Mg8In (space group I4/mmm), neutral O at an interstitial site, simulation box of 27 atoms by HSE03 => density of states within about 0.4 eV of the Fermi level 0.370 states/eV per atom
CdZnIn4O8 (space group R3m), neutral Zn vacancy, 56-atom cell, from the pure elements by r²SCAN => formation energy 6.11 eV
Fe9CoPt2 (space group P4/mmm), Ag replacing Fe (site 3 of 4), 1 out of 18 by r²SCAN (remark: doubtful: it includes the strain energy of another functional's geometry) => substitution energy 1.20 eV
In4NP3 (space group Pmm2), neutral N monovacancy, simulation box of 32 atoms by r²SCAN => mean outward shift of the defect site's first shell of neighbours 0.020 Å, largest shift of a host atom 0.249 Å
TiSn2O6 (space group P42/mnm), N replacing O (site 2 of 2), 1 out of 24 by r²SCAN => substitution energy 4.73 eV
Mg12In3Bi (space group P4/mmm), Zn substituting for Mg (site 1 of 5), 1 in 24 by LDA (remark: doubtful) => density of states within about 0.4 eV of the Fermi level 0.360 states/eV per atom
KO3I (100) (space group P21/m), 8.3 Å thick by PBEsol => ionization energy 6.31 eV
Ru3Co4Ge2Si2 (space group P3m1), Fe substituting for Ru (7-fold site), 1 in 9 by PET-OMat-S (machine-learned potential) => substitution energy -0.11 eV